We ran G0W0+BSE on Sr$_3$Nb$_2$O$_8$ in R$\bar{3}$m and found that its binding energy E$_b$ of the lowest-energy direct exciton is 0.853 eV, its E$_X$ (lowest bright state) is 5.659 eV, its reflectivity R(λ = 589 nm) is 9.831 % and its refractive index at a wavelength of 589 nm is 1.914.
When BaCdCu$_4$O$_6$ in C2/m is calculated with BLYP, the E$_{form}$ is -1.02 eV/atom.
When LaYCoIn in Cmc2$_1$ is calculated with DFT-r2SCAN, the mean density of states in a window of roughly ±0.4 eV centred on E$_F$ is 0.651 states/eV per atom and the formation energy referenced to the Cmcm phases of La$_2$CoIn and Y$_2$CoIn is -3.717 meV/atom.
We ran DFT-r2SCAN on a Ta dopant on an Al site (6-fold site) in Pt$_2$Al$_3$ in P$\bar{3}$m1 (1 in every 18 substituted) and found that its lattice constant a is 4.249 Å, its cell parameter along the c axis is 5.179 Å, its doped-site bond distance d$_{avg}$, averaged over the 6 nearest neighbours is 2.624 Å and its volume change per atom is 1.595 %.